Relaxed structures from a DFT study of Cu on Si's site at the Si core of the basal 90° Shockley partial in SiC (P63mc)

They can include metastable forms and reference structures, such as a clean host or a free molecule. Learned potentials proposed many of the starting structures, and made any amorphous part.

The defect in the dipole's cell (C448CuSi447, charge -2, net moment 1 μB), relaxed in r2SCAN:
896
Lattice="19.5304 -20.1947 -1.4829 17.7455 20.1947 1.5496 0 0 12.3107" pbc="T T T"
C 7.011 -2.979 -0.082
Si 5.331 -2.255 -0.1
C 19.099 -17.972 -0.023
Si 20.893 -17.349 -0.027
C 20.981 -15.453 -0.004
C 15.687 -15.426 -0.001
Si 17.455 -14.806 0.001
Si 22.772 -14.829 0
C 17.498 -12.909 0.019
C 22.813 -12.924 0.024
Si 15.733 -12.279 0.021
Si 21.039 -12.288 0.024
Si 26.387 -12.316 0.046
C 10.428 -10.412 0.028
C 15.736 -10.396 0.037
C 21.052 -10.392 0.04
Si 13.962 -9.781 0.037
Si 19.271 -9.761 0.042
Si 24.619 -9.748 0.048
C 8.647 -7.95 0.007
Si 10.42 -7.358 0.039
C 31.817 -5.337 0.034
Si 6.934 -4.853 -0.031
Si 28.19 -4.582 0.044
C 33.739 -2.818 0.006
C 28.188 -2.647 0.021
Si 31.959 -2.156 -0.001
C 26.398 -10.401 0.051
C 13.942 -7.9 0.053
C 19.251 -7.864 0.059
C 24.615 -7.835 0.06
C 29.973 -7.835 0.053
Si 15.697 -7.26 0.061
Si 21.025 -7.23 0.062
Si 26.401 -7.178 0.061
C 10.412 -5.508 0.063
C 15.646 -5.375 0.083
C 20.971 -5.339 0.079
C 26.387 -5.267 0.071
Si 12.14 -4.82 0.084
Si 17.395 -4.728 0.085
Si 22.744 -4.689 0.082
C 12.084 -2.934 0.13
C 17.279 -2.836 0.105
C 22.628 -2.799 0.102
Si 15.485 -2.22 0.118
Si 20.805 -2.188 0.102
Si 26.292 -2.071 0.098
C 15.257 -0.335 0.145
C 20.587 -0.305 0.117
Si 18.782 0.321 0.116
Si 24.143 0.383 0.133
Si 10.321 -2.409 0.156
C 26.022 -0.19 0.191
Si 13.43 0.276 0.194
C 9.897 -0.575 0.452
C 8.309 -0.56 1.102
Si 7.89 -2.392 1.443
C 2.93 -0.319 1.42
Si 4.755 0.291 1.37
C 4.936 2.182 1.434
Si 6.775 2.766 1.44
Si 18.236 -17.336 1.52
C 23.655 -15.473 1.535
C 18.327 -15.442 1.537
Si 14.828 -14.78 1.54
Si 20.105 -14.815 1.538
Si 7.766 -7.351 1.54
C 7.779 -5.494 1.523
C 4.436 -2.876 1.451
C 31.019 -2.791 1.545
Si 2.71 -2.215 1.457
Si 34.664 -2.187 1.539
Si 29.236 -2.035 1.523
C 29.703 -0.265 1.473
C 34.879 -0.294 1.511
Si 36.675 0.33 1.514
Si 31.398 0.362 1.482
C 31.58 2.267 1.526
Si 33.341 2.873 1.53
Si 28.168 3.038 1.541
C 6.819 4.674 1.496
Si 10.429 10.436 1.544
C 15.799 12.306 1.533
C 21.098 12.283 1.536
Si 17.582 12.931 1.531
Si 22.87 12.886 1.537
Si 12.242 12.968 1.531
C 17.643 14.823 1.511
C 22.907 14.764 1.514
Si 14.095 15.483 1.511
Si 19.431 15.451 1.505
C 19.553 17.348 1.475
Si 17.806 17.994 1.479
C 14.857 -12.892 1.558
C 20.15 -12.914 1.559
C 25.487 -12.948 1.578
Si 13.089 -12.274 1.559
Si 18.38 -12.286 1.561
Si 23.71 -12.296 1.569
C 13.088 -10.403 1.573
C 18.388 -10.395 1.578
C 23.725 -10.392 1.583
Si 11.313 -9.808 1.57
Si 16.612 -9.767 1.579
Si 21.942 -9.755 1.583
Si 27.291 -9.748 1.593
C 11.302 -7.943 1.579
C 16.589 -7.875 1.597
C 21.929 -7.851 1.598
C 27.296 -7.825 1.598
Si 13.054 -7.3 1.594
Si 18.353 -7.243 1.601
Si 23.71 -7.206 1.601
Si 29.082 -7.172 1.592
C 13.02 -5.424 1.619
C 18.297 -5.356 1.619
C 23.671 -5.309 1.615
C 29.099 -5.253 1.585
Si 9.542 -4.919 1.603
Si 14.754 -4.754 1.626
Si 20.058 -4.713 1.621
Si 30.931 -4.67 1.57
Si 25.457 -4.637 1.613
C 19.938 -2.822 1.638
C 25.371 -2.736 1.632
Si 18.132 -2.203 1.643
Si 23.515 -2.153 1.637
Si 21.455 0.338 1.645
C 10.51 2.083 1.648
C 15.941 2.2 1.643
C 21.259 2.229 1.627
C 26.428 2.403 1.635
Si 12.305 2.767 1.645
Si 17.706 2.835 1.629
Si 23.004 2.872 1.625
C 12.237 4.669 1.602
C 17.616 4.724 1.604
C 22.925 4.76 1.6
C 28.168 4.901 1.574
Si 8.625 5.285 1.561
Si 14.022 5.329 1.6
Si 19.383 5.362 1.599
Si 24.673 5.428 1.591
Si 29.941 5.451 1.554
C 8.635 7.216 1.555
C 13.992 7.236 1.577
C 19.339 7.256 1.579
C 24.643 7.303 1.578
C 29.954 7.327 1.57
Si 12.204 7.862 1.569
Si 17.56 7.877 1.576
Si 22.872 7.892 1.576
Si 28.178 7.919 1.571
C 12.206 9.772 1.552
C 17.55 9.769 1.557
C 22.855 9.767 1.562
Si 15.775 10.406 1.552
Si 21.089 10.395 1.556
Si 26.397 10.379 1.567
C 9.557 -3.088 1.667
C 14.653 -2.86 1.656
Si 12.869 -2.262 1.678
C 17.924 -0.318 1.654
C 23.275 -0.274 1.659
Si 16.112 0.307 1.673
C 12.578 -0.379 1.76
Si 26.719 0.565 1.835
Si 10.706 0.184 1.891
Si 7.49 0.205 2.75
C 5.619 -0.361 2.88
Si 28.869 0.549 2.851
Si 6.933 -4.853 3.047
C 7.011 -2.979 2.995
Si 5.331 -2.255 2.978
C 32.264 -0.265 3.033
Si 2.067 0.319 2.968
C 7.684 2.103 2.97
C 2.238 2.211 2.99
Si 4.051 2.824 2.982
Si 5.927 5.331 3.036
C 20.288 14.807 3.049
Si 22.068 15.421 3.044
Si 16.774 15.465 3.047
C 16.896 17.361 3.025
C 19.101 -17.971 3.057
Si 20.895 -17.348 3.052
C 20.982 -15.453 3.074
C 15.688 -15.424 3.077
Si 17.457 -14.805 3.079
Si 22.772 -14.829 3.078
C 17.499 -12.909 3.097
C 22.813 -12.924 3.102
Si 15.733 -12.279 3.099
Si 21.039 -12.288 3.101
Si 26.387 -12.315 3.124
C 10.429 -10.411 3.107
C 15.736 -10.396 3.115
C 21.052 -10.392 3.118
C 26.398 -10.4 3.129
Si 13.962 -9.781 3.115
Si 19.272 -9.761 3.12
Si 24.619 -9.747 3.125
C 8.647 -7.949 3.085
C 13.942 -7.9 3.131
C 19.251 -7.864 3.136
C 24.616 -7.833 3.137
C 29.974 -7.833 3.133
Si 10.421 -7.358 3.117
Si 15.697 -7.26 3.138
Si 21.025 -7.229 3.139
Si 26.401 -7.174 3.138
C 10.412 -5.507 3.14
C 26.385 -5.259 3.147
C 31.816 -5.327 3.116
Si 28.185 -4.568 3.117
C 33.741 -2.817 3.087
C 28.173 -2.612 3.092
Si 31.966 -2.146 3.07
Si 34.036 0.345 3.055
C 34.204 2.238 3.068
C 29.01 2.41 3.068
Si 9.544 2.69 3.139
Si 30.762 2.94 3.064
C 9.527 4.623 3.118
C 14.936 4.707 3.144
C 20.277 4.736 3.14
C 25.542 4.838 3.137
C 30.812 4.822 3.089
Si 11.32 5.294 3.132
Si 16.712 5.351 3.138
Si 22.036 5.379 3.135
Si 27.298 5.477 3.107
C 11.31 7.216 3.11
C 16.671 7.249 3.117
C 21.995 7.268 3.118
C 27.289 7.341 3.114
Si 9.53 7.864 3.095
Si 14.885 7.87 3.113
Si 20.221 7.881 3.115
Si 25.518 7.914 3.115
C 9.536 9.783 3.084
C 14.882 9.768 3.094
C 20.206 9.767 3.098
C 25.508 9.778 3.107
Si 13.104 10.414 3.089
Si 18.437 10.402 3.092
Si 23.737 10.386 3.099
C 13.127 12.32 3.075
C 18.456 12.298 3.073
C 23.737 12.261 3.081
Si 14.917 12.943 3.07
Si 20.232 12.918 3.071
C 14.976 14.836 3.053
C 15.646 -5.375 3.16
C 20.971 -5.339 3.155
Si 12.14 -4.82 3.162
Si 17.395 -4.728 3.162
Si 22.745 -4.689 3.157
C 12.084 -2.934 3.208
C 17.279 -2.836 3.181
C 22.63 -2.796 3.172
Si 10.321 -2.409 3.234
Si 15.485 -2.22 3.195
Si 20.805 -2.186 3.174
Si 26.241 -2.068 3.183
C 15.257 -0.335 3.221
C 20.591 -0.303 3.181
Si 18.783 0.321 3.185
Si 24.075 0.367 3.231
C 13.246 2.168 3.196
C 18.609 2.214 3.17
C 23.867 2.26 3.174
Si 15.022 2.816 3.177
Si 20.365 2.848 3.162
Si 25.575 2.97 3.162
C 25.858 -0.219 3.311
Si 13.431 0.277 3.271
C 9.898 -0.575 3.53
C 8.309 -0.559 4.18
Si 4.755 0.291 4.449
C 4.436 -2.876 4.529
Si 7.89 -2.392 4.521
Si 2.71 -2.215 4.535
C 2.929 -0.319 4.498
C 29.618 -0.179 4.463
Si 31.405 0.382 4.545
C 4.936 2.182 4.512
Si 6.775 2.766 4.518
C 18.006 19.89 4.535
Si 18.236 -17.337 4.599
C 23.655 -15.473 4.613
C 18.326 -15.443 4.615
Si 14.827 -14.782 4.619
Si 20.105 -14.815 4.616
C 14.856 -12.894 4.635
C 20.15 -12.915 4.636
Si 13.088 -12.276 4.638
Si 18.38 -12.286 4.639
Si 23.71 -12.296 4.646
Si 11.313 -9.807 4.648
Si 7.766 -7.351 4.617
C 7.779 -5.494 4.601
Si 30.923 -4.655 4.648
C 30.998 -2.759 4.623
Si 34.666 -2.185 4.619
Si 29.204 -2.032 4.595
C 34.888 -0.293 4.597
Si 36.68 0.331 4.597
C 31.585 2.276 4.602
Si 33.352 2.877 4.608
Si 28.168 3.017 4.616
C 6.819 4.674 4.573
C 28.174 4.874 4.634
Si 8.625 5.285 4.639
Si 29.944 5.447 4.63
C 8.635 7.216 4.633
C 29.952 7.323 4.646
Si 12.204 7.862 4.647
Si 28.177 7.922 4.65
C 12.206 9.772 4.63
C 17.55 9.769 4.635
C 22.854 9.768 4.64
Si 10.429 10.437 4.623
Si 15.775 10.406 4.63
Si 21.088 10.396 4.634
Si 26.397 10.38 4.645
C 15.799 12.306 4.612
C 21.098 12.284 4.614
Si 17.582 12.931 4.609
Si 22.87 12.886 4.614
Si 12.242 12.972 4.612
C 17.644 14.822 4.589
C 22.907 14.764 4.592
Si 14.097 15.485 4.59
Si 19.432 15.451 4.583
C 19.554 17.348 4.554
Si 17.807 17.995 4.558
C 25.487 -12.948 4.655
C 13.088 -10.405 4.651
C 18.388 -10.395 4.655
C 23.724 -10.392 4.66
Si 16.612 -9.767 4.657
Si 21.942 -9.755 4.661
Si 27.291 -9.746 4.671
C 11.303 -7.943 4.657
C 16.589 -7.875 4.674
C 21.928 -7.852 4.676
C 27.296 -7.822 4.675
Si 13.055 -7.299 4.672
Si 18.353 -7.243 4.678
Si 23.708 -7.207 4.678
Si 29.08 -7.167 4.669
C 13.02 -5.424 4.697
C 18.297 -5.355 4.697
C 23.666 -5.311 4.692
C 29.093 -5.24 4.659
Si 9.542 -4.919 4.681
Si 14.754 -4.753 4.704
Si 20.058 -4.712 4.698
Si 25.45 -4.641 4.693
C 9.557 -3.088 4.745
C 14.653 -2.86 4.733
C 19.938 -2.82 4.713
C 25.351 -2.747 4.717
Si 18.132 -2.202 4.719
Si 23.495 -2.152 4.718
C 17.924 -0.317 4.728
C 23.21 -0.278 4.749
Si 16.112 0.307 4.749
Si 21.423 0.337 4.729
C 10.51 2.083 4.726
C 15.94 2.2 4.72
C 21.247 2.229 4.707
C 26.428 2.39 4.703
Si 12.305 2.767 4.722
Si 17.705 2.835 4.706
Si 22.99 2.874 4.704
C 12.237 4.669 4.68
C 17.615 4.724 4.681
C 22.918 4.762 4.679
Si 14.022 5.329 4.677
Si 19.382 5.362 4.676
Si 24.664 5.431 4.669
C 13.992 7.236 4.655
C 19.339 7.256 4.656
C 24.639 7.305 4.656
Si 17.559 7.877 4.653
Si 22.869 7.893 4.654
Si 12.87 -2.262 4.756
C 12.579 -0.379 4.838
Si 26.625 0.538 4.915
Si 10.707 0.184 4.969
Si 7.49 0.205 5.828
C 5.619 -0.361 5.958
Si 2.068 0.319 6.048
Si 28.813 0.549 5.96
C 7.684 2.103 6.047
C 19.097 -17.971 6.136
Si 20.893 -17.348 6.13
Si 6.934 -4.853 6.125
C 7.011 -2.979 6.073
Si 5.332 -2.255 6.056
C 32.235 -0.262 6.101
Si 34.025 0.346 6.129
C 2.238 2.211 6.069
C 34.202 2.238 6.147
C 29.001 2.403 6.143
Si 4.051 2.824 6.06
Si 30.758 2.937 6.147
Si 5.927 5.331 6.114
Si 14.918 12.944 6.148
Si 20.232 12.918 6.148
C 14.976 14.837 6.132
C 20.288 14.807 6.127
Si 22.068 15.422 6.122
Si 16.775 15.465 6.125
C 16.896 17.361 6.103
C 20.981 -15.453 6.152
C 15.685 -15.426 6.155
Si 17.455 -14.806 6.157
Si 22.772 -14.829 6.156
C 17.498 -12.909 6.174
C 22.813 -12.924 6.18
Si 15.732 -12.28 6.178
Si 21.039 -12.289 6.179
Si 26.387 -12.315 6.201
C 10.428 -10.413 6.183
C 15.736 -10.397 6.192
C 21.051 -10.393 6.196
C 26.398 -10.399 6.206
Si 13.962 -9.781 6.193
Si 19.271 -9.762 6.198
Si 24.619 -9.747 6.203
C 8.648 -7.95 6.162
C 13.942 -7.9 6.208
C 19.251 -7.864 6.214
C 24.615 -7.833 6.215
C 29.973 -7.829 6.208
Si 10.421 -7.358 6.195
Si 15.697 -7.26 6.216
Si 21.023 -7.23 6.217
Si 26.401 -7.174 6.216
C 10.412 -5.507 6.218
C 15.646 -5.375 6.238
C 20.969 -5.339 6.233
C 26.383 -5.259 6.226
C 31.812 -5.319 6.191
Si 12.14 -4.82 6.239
Si 17.396 -4.727 6.24
Si 22.741 -4.69 6.236
Si 28.18 -4.565 6.195
C 33.734 -2.813 6.162
C 28.165 -2.599 6.168
Si 31.958 -2.144 6.156
C 18.603 2.214 6.249
C 23.859 2.261 6.246
Si 9.544 2.69 6.217
Si 20.358 2.849 6.242
Si 25.569 2.967 6.237
C 9.527 4.623 6.196
C 14.936 4.707 6.222
C 20.274 4.737 6.219
C 25.541 4.836 6.208
C 30.809 4.818 6.166
Si 11.32 5.294 6.209
Si 16.712 5.351 6.216
Si 22.031 5.38 6.214
Si 27.3 5.462 6.18
C 11.31 7.216 6.188
C 16.671 7.249 6.195
C 21.993 7.269 6.196
C 27.292 7.33 6.185
Si 9.53 7.864 6.173
Si 14.885 7.871 6.191
Si 20.22 7.882 6.193
Si 25.519 7.912 6.191
C 9.536 9.784 6.162
C 14.882 9.768 6.172
C 20.206 9.767 6.175
C 25.51 9.776 6.184
Si 13.104 10.415 6.167
Si 18.437 10.403 6.17
Si 23.737 10.385 6.176
C 13.127 12.323 6.153
C 18.456 12.298 6.151
C 23.738 12.26 6.158
C 12.085 -2.934 6.286
C 17.281 -2.834 6.259
C 22.62 -2.799 6.254
Si 10.321 -2.409 6.312
Si 15.486 -2.22 6.273
Si 20.798 -2.185 6.255
Si 26.218 -2.068 6.261
C 15.259 -0.334 6.299
C 20.569 -0.303 6.265
Si 13.432 0.277 6.349
Si 18.773 0.321 6.267
Si 24.03 0.366 6.305
C 13.247 2.168 6.274
Si 15.023 2.815 6.255
C 25.793 -0.227 6.383
C 9.898 -0.575 6.608
C 8.31 -0.559 7.258
C 29.606 -0.185 7.515
Si 4.756 0.291 7.526
C 4.436 -2.876 7.607
Si 7.89 -2.392 7.599
Si 2.711 -2.215 7.612
C 2.931 -0.319 7.576
Si 31.388 0.38 7.631
C 4.936 2.182 7.59
Si 6.775 2.766 7.596
C 19.554 17.348 7.632
Si 17.806 17.995 7.637
C 18.007 19.89 7.617
Si 18.229 -17.338 7.678
C 23.655 -15.474 7.69
C 18.324 -15.444 7.693
Si 14.823 -14.784 7.699
Si 20.103 -14.816 7.694
C 14.855 -12.895 7.713
C 20.149 -12.915 7.714
C 25.487 -12.948 7.733
Si 13.088 -12.277 7.716
Si 18.379 -12.287 7.717
Si 23.71 -12.296 7.724
C 13.088 -10.405 7.728
C 18.388 -10.395 7.733
C 23.724 -10.392 7.738
Si 11.313 -9.809 7.725
Si 16.612 -9.767 7.735
Si 21.941 -9.756 7.738
Si 27.291 -9.746 7.748
C 11.302 -7.944 7.734
Si 7.766 -7.352 7.695
Si 13.054 -7.3 7.749
Si 29.079 -7.167 7.746
C 7.779 -5.494 7.678
C 29.091 -5.241 7.735
Si 30.92 -4.654 7.729
C 30.992 -2.759 7.705
Si 34.659 -2.184 7.698
Si 29.196 -2.032 7.683
C 34.872 -0.292 7.674
Si 36.672 0.331 7.674
C 31.579 2.274 7.681
Si 33.346 2.875 7.689
Si 28.161 3.009 7.704
C 6.819 4.674 7.651
C 28.173 4.869 7.709
Si 8.625 5.285 7.716
Si 24.664 5.432 7.745
Si 29.942 5.443 7.711
C 8.635 7.216 7.71
C 13.992 7.236 7.732
C 19.339 7.257 7.735
C 24.639 7.306 7.731
C 29.952 7.32 7.723
Si 12.204 7.863 7.725
Si 17.559 7.878 7.731
Si 22.869 7.893 7.732
Si 28.177 7.919 7.725
C 12.206 9.773 7.707
C 17.55 9.769 7.713
C 22.854 9.768 7.717
Si 10.429 10.439 7.7
Si 15.775 10.406 7.708
Si 21.088 10.396 7.711
Si 26.397 10.379 7.723
C 15.8 12.307 7.69
C 21.098 12.283 7.691
Si 17.582 12.931 7.687
Si 22.87 12.886 7.692
Si 12.24 12.977 7.688
C 17.644 14.823 7.668
C 22.907 14.764 7.669
Si 14.095 15.487 7.667
Si 19.432 15.452 7.661
C 16.589 -7.875 7.752
C 21.927 -7.853 7.753
C 27.295 -7.822 7.753
Si 18.353 -7.243 7.756
Si 23.707 -7.208 7.756
C 13.02 -5.424 7.774
C 18.297 -5.355 7.775
C 23.664 -5.313 7.771
Si 9.542 -4.919 7.758
Si 14.754 -4.753 7.781
Si 20.058 -4.712 7.777
Si 25.446 -4.644 7.773
C 9.558 -3.088 7.822
C 14.654 -2.86 7.811
C 19.938 -2.82 7.795
C 25.342 -2.752 7.795
Si 12.87 -2.262 7.834
Si 18.132 -2.201 7.8
Si 23.488 -2.152 7.798
C 17.924 -0.316 7.813
C 23.189 -0.279 7.831
Si 16.112 0.307 7.83
Si 21.412 0.337 7.809
C 10.511 2.083 7.803
C 15.94 2.2 7.799
C 21.243 2.23 7.783
C 26.42 2.39 7.77
Si 12.305 2.767 7.8
Si 17.705 2.835 7.786
Si 22.986 2.876 7.779
C 12.237 4.669 7.758
C 17.615 4.724 7.76
C 22.917 4.764 7.755
Si 14.022 5.329 7.755
Si 19.382 5.363 7.755
C 12.58 -0.379 7.915
Si 26.613 0.525 7.946
Si 10.707 0.184 8.046
Si 7.491 0.205 8.906
C 5.62 -0.361 9.036
Si 5.332 -2.255 9.133
Si 2.067 0.319 9.124
Si 28.783 0.527 9.056
C 7.684 2.103 9.125
C 2.238 2.211 9.146
Si 4.05 2.824 9.137
C 19.098 -17.972 9.212
Si 20.892 -17.349 9.207
C 20.98 -15.454 9.229
C 15.681 -15.429 9.234
Si 17.451 -14.808 9.235
Si 22.771 -14.829 9.233
C 8.647 -7.95 9.24
Si 6.934 -4.854 9.202
C 7.011 -2.98 9.151
C 33.729 -2.812 9.239
C 28.152 -2.621 9.242
Si 31.946 -2.143 9.243
C 32.214 -0.259 9.189
Si 34.008 0.346 9.211
C 34.193 2.238 9.228
C 28.996 2.39 9.222
Si 30.747 2.93 9.23
C 30.807 4.814 9.245
Si 5.927 5.331 9.191
Si 9.53 7.864 9.25
C 9.536 9.784 9.238
C 14.882 9.769 9.249
Si 13.104 10.415 9.243
Si 18.438 10.402 9.248
C 13.126 12.324 9.228
C 18.457 12.298 9.228
C 23.738 12.26 9.236
Si 14.917 12.945 9.225
Si 20.232 12.918 9.226
C 14.974 14.839 9.208
C 20.288 14.807 9.204
Si 22.068 15.421 9.199
Si 16.773 15.466 9.203
C 16.892 17.363 9.18
C 17.497 -12.911 9.252
C 22.813 -12.924 9.257
Si 15.732 -12.28 9.255
Si 21.038 -12.289 9.257
Si 26.387 -12.315 9.279
C 10.428 -10.413 9.26
C 15.736 -10.397 9.27
C 21.051 -10.393 9.273
C 26.398 -10.4 9.284
Si 13.962 -9.781 9.27
Si 19.271 -9.762 9.275
Si 24.618 -9.748 9.281
C 13.942 -7.9 9.286
C 19.251 -7.864 9.292
C 24.614 -7.835 9.292
C 29.973 -7.832 9.284
Si 10.42 -7.359 9.272
Si 15.697 -7.26 9.293
Si 21.024 -7.23 9.295
Si 26.399 -7.177 9.295
C 10.412 -5.508 9.296
C 15.646 -5.375 9.316
C 20.97 -5.339 9.312
C 26.38 -5.265 9.304
C 31.812 -5.325 9.266
Si 12.14 -4.82 9.317
Si 17.395 -4.728 9.318
Si 22.743 -4.69 9.316
Si 28.175 -4.572 9.272
C 17.28 -2.835 9.338
C 22.626 -2.797 9.339
Si 20.803 -2.185 9.337
Si 26.223 -2.07 9.33
C 18.607 2.214 9.329
C 23.859 2.262 9.317
Si 9.544 2.69 9.294
Si 15.022 2.816 9.334
Si 20.363 2.848 9.322
Si 25.568 2.976 9.303
C 9.527 4.623 9.274
C 14.936 4.707 9.3
C 20.276 4.737 9.298
C 25.54 4.842 9.28
Si 11.32 5.294 9.287
Si 16.712 5.351 9.295
Si 22.035 5.379 9.293
Si 27.301 5.466 9.256
C 11.31 7.216 9.265
C 16.671 7.249 9.273
C 21.995 7.268 9.274
C 27.291 7.334 9.259
Si 14.885 7.871 9.268
Si 20.221 7.881 9.271
Si 25.519 7.912 9.268
C 20.206 9.767 9.253
C 25.509 9.776 9.262
Si 23.737 10.385 9.254
C 12.085 -2.934 9.363
Si 10.321 -2.409 9.389
Si 15.486 -2.22 9.352
C 15.258 -0.335 9.379
C 20.581 -0.302 9.356
C 25.784 -0.231 9.427
Si 13.431 0.277 9.427
Si 18.778 0.321 9.351
Si 24.035 0.367 9.37
C 13.247 2.168 9.352
C 9.898 -0.575 9.685
C 8.31 -0.56 10.335
C 29.598 -0.285 10.511
Si 4.755 0.291 10.603
C 4.436 -2.876 10.684
Si 7.89 -2.392 10.676
Si 2.71 -2.215 10.69
C 2.93 -0.32 10.653
C 34.875 -0.294 10.745
Si 36.672 0.33 10.749
Si 31.331 0.374 10.73
C 4.936 2.182 10.667
Si 6.775 2.766 10.673
C 6.819 4.674 10.728
C 17.643 14.823 10.744
C 22.908 14.764 10.747
Si 14.092 15.488 10.744
Si 19.431 15.452 10.738
C 19.553 17.348 10.708
Si 17.805 17.995 10.713
C 18.004 19.89 10.692
Si 18.23 -17.338 10.753
C 23.655 -15.474 10.768
C 18.324 -15.444 10.77
Si 14.821 -14.782 10.776
Si 20.103 -14.816 10.771
C 14.857 -12.892 10.791
C 20.149 -12.915 10.792
C 25.487 -12.948 10.811
Si 13.089 -12.276 10.792
Si 18.379 -12.287 10.794
Si 23.71 -12.297 10.801
C 13.088 -10.404 10.805
C 18.388 -10.395 10.81
C 23.724 -10.393 10.816
Si 11.312 -9.809 10.803
Si 16.612 -9.767 10.812
Si 21.942 -9.755 10.816
Si 27.29 -9.748 10.826
C 11.302 -7.944 10.812
C 16.589 -7.875 10.83
C 21.929 -7.852 10.831
C 27.295 -7.826 10.83
Si 7.766 -7.352 10.772
Si 13.054 -7.3 10.827
Si 18.353 -7.243 10.834
Si 23.709 -7.208 10.834
Si 29.08 -7.172 10.822
C 7.779 -5.494 10.756
C 23.669 -5.311 10.85
C 29.093 -5.251 10.811
Si 9.542 -4.919 10.836
Si 30.924 -4.666 10.807
C 31.001 -2.782 10.787
Si 34.661 -2.186 10.773
Si 29.195 -2.048 10.758
C 31.559 2.269 10.768
C 26.417 2.409 10.83
Si 33.329 2.87 10.771
Si 28.169 2.998 10.798
C 12.237 4.669 10.835
C 17.616 4.724 10.838
C 22.924 4.762 10.834
C 28.17 4.878 10.776
Si 8.625 5.285 10.794
Si 14.022 5.329 10.833
Si 19.383 5.363 10.833
Si 24.672 5.428 10.825
Si 29.938 5.442 10.79
C 8.635 7.216 10.788
C 13.992 7.236 10.81
C 19.339 7.257 10.813
C 24.642 7.303 10.811
C 29.953 7.322 10.801
Si 12.204 7.862 10.802
Si 17.56 7.878 10.809
Si 22.871 7.892 10.81
Si 28.178 7.917 10.801
C 12.206 9.772 10.784
C 17.55 9.769 10.79
C 22.855 9.767 10.795
Si 10.429 10.437 10.777
Si 15.775 10.406 10.785
Si 21.089 10.395 10.789
Si 26.397 10.379 10.8
C 15.799 12.306 10.766
C 21.099 12.283 10.769
Si 17.582 12.931 10.764
Si 22.87 12.886 10.77
Si 12.24 12.974 10.764
C 13.02 -5.424 10.852
C 18.297 -5.355 10.853
Si 14.754 -4.754 10.859
Si 20.058 -4.713 10.855
Si 25.455 -4.641 10.854
C 9.557 -3.088 10.9
C 14.653 -2.86 10.889
C 19.938 -2.821 10.873
C 25.365 -2.743 10.881
Si 12.87 -2.262 10.911
Si 18.132 -2.202 10.878
Si 23.507 -2.152 10.88
C 17.924 -0.317 10.892
C 23.242 -0.275 10.924
Si 16.112 0.307 10.908
Si 21.441 0.337 10.898
Si 26.705 0.568 10.882
C 10.51 2.083 10.881
C 15.94 2.2 10.877
C 21.256 2.229 10.865
Si 12.305 2.767 10.878
Si 17.706 2.835 10.864
Si 23.001 2.874 10.858
C 12.579 -0.379 10.993
Si 10.706 0.184 11.124
Si 7.49 0.205 11.983
C 5.619 -0.361 12.113
Cu 28.8 0.524 12.143
Si 2.067 0.319 12.201
C 7.684 2.103 12.203
C 2.238 2.211 12.223
Si 4.05 2.824 12.215
C 32.23 -0.273 12.252
Si 34.014 0.342 12.28
C 34.197 2.235 12.301
C 28.958 2.489 12.331
Si 30.712 2.927 12.314
C 30.81 4.823 12.325
Si 5.927 5.331 12.269
Si 27.31 5.464 12.333
C 11.31 7.216 12.343
C 27.294 7.333 12.34
Si 9.53 7.864 12.327
Si 14.885 7.87 12.346
Si 20.222 7.881 12.348
Si 25.522 7.911 12.346
C 9.536 9.783 12.316
C 14.882 9.768 12.327
C 20.206 9.766 12.331
C 25.51 9.776 12.34
Si 13.104 10.414 12.32
Si 18.438 10.402 12.326
Si 23.738 10.385 12.332
C 13.127 12.32 12.304
C 18.456 12.298 12.306
C 23.738 12.26 12.314
Si 14.917 12.944 12.302
Si 20.232 12.918 12.304
C 14.975 14.837 12.284
C 20.288 14.807 12.282
Si 22.068 15.421 12.277
Si 16.773 15.465 12.28
C 16.894 17.361 12.256
C 13.246 2.168 12.429
C 18.61 2.214 12.406
C 23.883 2.263 12.4
Si 9.544 2.69 12.372
Si 15.022 2.816 12.411
Si 20.367 2.849 12.398
Si 25.593 2.965 12.388
C 9.527 4.623 12.351
C 14.936 4.707 12.377
C 20.278 4.737 12.375
C 25.551 4.835 12.364
Si 11.32 5.294 12.365
Si 16.712 5.351 12.372
Si 22.037 5.378 12.37
C 16.671 7.249 12.351
C 21.996 7.267 12.352
C 18.005 19.89 13.767
